First-principles data

| crystal | symmetry | method | computed band-gap energy [eV] |
|---|---|---|---|
| Na₄SeS | P4/mmm | DFT (PBEsol) | 2.2 |